Calculated properties

Calculations on the calcium–copper complex (Ca_Al–Cu_i) in alpha-Al2O3 (most favourable atomic arrangement for each defect charge) with DD-r²SCAN (remark: not checked against measurements) yield a relaxation volume of the defect with charge +2, electron chemical potential at the VBM of 24.4 Å³ and a relaxation volume of the defect with charge +2, electron chemical potential at the CBM of 40.5 Å³.
With DD-r²SCAN, we obtain for Tc on Sn's site in rutile SnO2 [P42/mnm] (in its lowest form at each charge) (remark: the supercell may bias an open shell's anisotropy; not checked against measurements) a minimum principal component of the elastic dipole tensor for q = 0 (positive = expansive) of -3.6 eV, a middle principal value of the elastic dipole tensor P_ij at q = 0 (positive = expands the crystal) of -3.6 eV and a largest principal value of the elastic dipole tensor in charge state 0 (positive for lattice expansion) of -3.2 eV.
With HSE06 on r²SCAN geometries, we obtain for Ni on In's site at the In core of the Lomer edge dislocation in InP [F-43m] (Burgers vector 1/2⟨110⟩, line along ⟨110⟩, glide plane (001), core structure: 5/7 ring, one defect per 16.7 Å of line) (remark: the same calculation in r2SCAN missed its lab check in Si; may be much too strong, as the cell's other dislocations add to the shear; includes the potential of a charged line, which depends on the cell; the crystal between the cell's cores is strongly sheared) a binding energy to the dislocation (positive = attractive) at a Fermi level 0.59 eV above the VBM of 0.72 eV and a binding energy to the dislocation (positive = attractive) at a Fermi level 0.91 eV above the VBM of 0.22 eV.
Calculations on Co on Dy's site in Dy2O3 [Ia-3] (on the 8a site with 6 O neighbours at a mean 2.28 Å) with r²SCAN with HSE06 band edges (remark: less sure for a partly filled d or f shell; the host's gap may be too narrow; this method missed its lab check) yield a transition level ε(2+/1+) measured from the VBM of 0.73 eV, a transition level ε(2+/1+) measured down from the CBM of 4.72 eV, a transition level ε(1+/0) measured from the VBM of 1.48 eV, a transition level ε(1+/0) measured down from the CBM of 3.97 eV, a transition level ε(0/1-) measured from the VBM of 2.42 eV and a transition level ε(0/1-) measured down from the CBM of 3.03 eV.
Calculations on an O atom (in C5H15N2O3Sn; bonded to 2 O) of the adsorbed product of the step O-SnMe(NMe2)2* + O3 → O-Sn(NMe2)2(OOOMe)* (earlier: SnMe(NMe2)3 binds at O-H and loses NMe2 as HNMe2) on (101) surface of α-cristobalite SiO2 with a single-silanol density of 4.9 nm⁻² (adsorbate coverage of 0.61 per nm²) with r²SCAN ΔSCF on r²SCAN+rVV10 geometries (remark: not checked against measurements; the product may have lower forms) yield an initial-state part of the O 1s shift (relative to O bonded to 2 O in gaseous O3) of -4.39 eV.
With r²SCAN, we obtain for Nb at the Ir(111)/TiN(111) coincidence interface with Ti-terminated TiN (A = 1.02 nm² per solute, coincidence lattice of 16:13 surface meshes, azimuthal rotation 13.9°, TiN strained by 0.8% and 0.8%) (remark: this method missed its lab check; an idealized interface, with no sites tried inside the TiN; the conductor would break within itself first) a Rice-Wang change in work of separation per solute atom, solute on the TiN fracture surface (negative if embrittling) of 3.40 eV and a change in ideal work of separation per unit area on solute segregation, solute remaining on the TiN surface of 0.53 J m-2.
Calculations on a Zn atom (bonded to 5 O at 2.01 to 2.40 Å) in amorphous oxide with a metal composition of In:Ga:Zn = 2:1:2 (pristine, quenched model 5) with r²SCAN (remark: such values missed their lab check; a learned potential made the glass) yield a C_Q(⁶⁷Zn) of 16.9 MHz and an EFG tensor asymmetry of 0.83.
With ωB97M-V//r²SCAN+rVV10 with a CCSD(T) cluster correction, we obtain for the reaction NH3(g) → NH2* + H* (dissociative adsorption) at the two atoms of one dimer (bare C and bare C) on otherwise H-saturated diamond(001)-2×1 slab (1.01 nm² slab cell) (remark: r2SCAN+rVV10 missed its lab check on barriers) an energy barrier measured from the adsorbed state of 0.79 eV, a transition-state energy relative to the separated reactants of 0.56 eV and a backward reaction barrier of 3.39 eV.
With PBEsol on r²SCAN+rVV10 geometries, we obtain for a short-circuited Pt(111)/wurtzite Al0.67Sc0.33N(0001)/Pt(111) capacitor (8-cation-plane film, zigzag-chain ordered alloy, fcc Pt electrodes strained in-plane to match the film, sharp interfaces, single domain, Al monolayer in place of the interfacial Pt plane of the top electrode, P directed away from the top interface) (remark: not checked against measurements; an electrode reconstructed) a top-interface electron barrier change from the unmodified interface of 0.25 eV.
With r²SCAN, we obtain for wurtzite AlN with Ga on 12.5% of the cation sites and Lu on 12.5% of the cation sites (stress-free, one quasi-random Al36Ga6Lu6N48 cell, uniform polarization reversal through the layered hexagonal structure) (remark: not checked against measurements) a ferroelectric switching energy barrier of 239.9 meV per formula unit, a total energy change on polarization reversal with the dopant configuration frozen of -1.3 meV per formula unit and a spontaneous polarisation along c, taken as half the switched charge of 126.3 μC/cm².
Calculations on randomly placed interstitial N atoms in CoSi [P2_13, no. 198] (12.0 for every 100 sites of the host lattice, starting from ferromagnetic order, stationary atoms, mean over transport directions, conductivities of both spins summed) with r²SCAN + Kubo-Greenwood on PBEsol geometries (remark: not checked against measurements; spin mixing could raise it; unreliable and perhaps mostly an artifact, as the method gives even the perfect crystal a sizable resistivity; the host has few or slow carriers, so it may be off severalfold; some moments ended antiparallel, which may not be the lowest order; not fully relaxed; this functional tends to overestimate metals' moments) yield a residual electrical resistivity of 448 micro-ohm cm and a concentration-normalised residual resistivity of the defects of 37 μΩ cm per % of sites.
Calculations on Zn2SnO4 (P4122):W_Zn 6.25%, 1.5×10²¹ cm⁻³ (neutral dopant in a periodic supercell, site coordinated by 6 O, undoped r2SCAN lattice parameters, site symmetry 2, without SOC) with TASK on r²SCAN geometries (remark: the same calculation in HSE06 missed its lab check) yield a calculated change in the gap between the host-like VBM and CBM on doping of 0.032 eV.
With harmonic transition-state theory on rev-vdW-DF2, we obtain for the reaction SiCl3N(C(CH3)(NCH(CH3)2))(CH(CH3)2)* → SiCl2N(C(CH3)(NCH(CH3)2))(CH(CH3)2)* + Cl* on Ni/Si-terminated NiSi(010) (axes b < a < c) (remark: this method missed its lab check on barriers; a lower, chelated state may have been missed) a log10 of the rate constant of the forward reaction in s⁻¹ at 200 °C of 6.3, a log10 of the rate constant of the forward reaction in s⁻¹ at 300 °C of 7.3 and a log10 of the rate constant of the forward reaction in s⁻¹ at 400 °C of 8.1.
With HSE06 ΔSCF on r²SCAN+rVV10 geometries, we obtain for an Al atom (bonded to 2 C and Cl, and to O of the surface) of intact adsorbed AlMe2Cl on clean anatase-TiO2(101) slab (adsorbate coverage of 0.86 per nm²) (remark: not checked against measurements) an Al 2p3/2 XPS chemical shift vs. gas-phase Al(CH3)2Cl (its Al bonded to 2 C and Cl) of -2.08 eV.
With RPBE on r²SCAN geometries, we obtain for the antimony interstitial (Sb_i) in NbSi2 [P6_222, no. 180] (remark: not checked against measurements; it pushes an atom of Si off its site) a solution energy of Sb relative to bulk Sb of 4.49 eV.
With LAK on r²SCAN geometries, we obtain for an O atom (bonded to 2 In and 1 Ga; 3.96 Å from the defect) at an O vacancy (charge 0; the missing O was bonded to 1 In, 2 Ga and 1 Zn; nearest metals Ga at 1.8 Å, In at 1.8 Å, Zn at 2.5 Å, Ga at 2.5 Å and Ga at 3.5 Å) in amorphous oxide with a metal composition of In:Ga:Zn = 3:2:1 (remark: such values missed their lab check; a learned potential made the glass) a ¹⁷O C_Q of 1.76 MHz.
Calculations on the reaction Ru(hfac)2(CO)2(g) + 5/3 O3(g) → Ru(s) + 2 CF3CHO(g) + 3 CF2O(g) + CO2(g) + 4 CO(g) (hfac: hexafluoroacetylacetonate) with optB88-vdW//rev-vdW-DF2 (remark: this method missed its lab check, putting depositions too far uphill) yield a reaction energy without zero-point or thermal corrections of -6.59 eV, a ΔG_rxn (200 °C, each gas at 1 bar) of -13.07 eV, a ΔG_rxn (300 °C, each gas at 1 bar) of -14.32 eV and a ΔG_rxn (400 °C, each gas at 1 bar) of -15.56 eV.
With r²SCAN, we obtain for the germanium–phosphorus complex (GeSi–PSi) in β-Si3N4 [P6_3/m, no. 176] (spin state with total moment 1 μB for defect charge -2 and 0 μB for defect charge -3) (remark: it has rearranged away from the named sites; one charge is never the lowest (negative U); the pair isn't bound at some charges) a mass-weighted lattice relaxation ΔQ between the -2 and -3 charge states of 2.19 amu^½ Å and a maximum atomic displacement between charge states -2 and -3 of 0.27 Å.
Calculations on an O atom (bonded to 2 In and 1 Ga; 2.90 Å from the defect) at an O vacancy holding one H (charge +1; as H on metal; the missing O was bonded to 2 In and 1 Ga; nearest metals Ga at 1.9 Å, In at 2.1 Å, In at 2.7 Å, In at 3.3 Å and In at 3.5 Å) in a-InGaO (In:Ga = 2:1) with HSE06 on r²SCAN geometries (remark: such values missed their lab check; a learned potential made the glass) yield a ¹⁷O C_Q of 4.89 MHz.
With PBE0-D3(BJ)/SMD//B3LYP-D4, we obtain for the aqueous cleavage of the Ge-Si bond of Ge(SiH3)3-SiH3 (a cluster model of SiGe) by water (helped by NH3) (3 further explicit waters, etchant at 1 mol/L, direct path with no adduct) (remark: this method missed its lab check; the change with temperature is unreliable; ωB97M-V's barriers for Ge and SiGe are far above those from measured etch rates) a log₁₀(k_TST/s⁻¹) per bond (80 °C, [etchant] = 1 M) of -14.4.
With HISS, we obtain for a vacancy of N in BN [F-43m] (net spin 0 μB at charge +1 and 1 μB at charge 0) a mass-weighted lattice relaxation ΔQ between the +1 and 0 charge states of 1.14 amu^½ Å and a maximum atomic displacement between charge states +1 and 0 of 0.14 Å.
Calculations on an In atom (bonded to 5 O; 3.75 Å from the defect) at interstitial H (charge -1; as H on metal; nearest metals Ga at 1.8 Å, In at 1.9 Å, Ga at 2.2 Å, Ga at 3.2 Å and Ga at 3.3 Å) in amorphous oxide with a metal composition of In:Ga:Zn = 1:4:1 with r²SCAN (remark: such values missed their lab check, which had only other elements; a learned potential made the glass; usually not the lowest form at this charge; includes a lasting rearrangement of the glass) yield a ¹¹⁵In C_Q of 280 MHz and an EFG tensor asymmetry of 0.65.
With DD-r²SCAN, we obtain for the magnesium–vacancy complex (MgZn–VIn) in InGaZnO4 [P2/m, no. 10] (ordered cation arrangement, at the In site with 6 O nearest neighbours, mean distance 2.19 Å, net magnetization 2 μB in charge state -1 and 1 μB in charge state -2) (remark: the same atoms are lower as another defect; such values missed their lab check) a Franck–Condon shift d_FC in charge state -1, from the geometry of charge state -2 of 1.18 eV, a S (q = -1, from the q = -2 geometry) of 37, an effective phonon energy at charge -1, -1/-2 configuration coordinate of 28 meV, a Franck–Condon shift d_FC in charge state -2, from the geometry of charge state -1 of 1.30 eV, a S (q = -2, from the q = -1 geometry) of 35 and an effective phonon energy at charge -2, -1/-2 configuration coordinate of 33 meV.
With RPBE on r²SCAN geometries, we obtain for dissolved Zr in RuTi [Pm-3m, no. 221] (Δμ_i ≤ 0 and vacancy E_f ≥ 0 as the only bounds on the rich limits, no limits from other compounds) (remark: the same calculation in r2SCAN missed its lab check; this route is in doubt) an equilibrium activation energy Q for diffusion via Ti vacancies in the Ru-rich limit, measured from its lowest-energy site of 4.20 eV and an equilibrium activation energy Q for diffusion via Ti vacancies in the Ti-rich limit, measured from its lowest-energy site of 5.68 eV.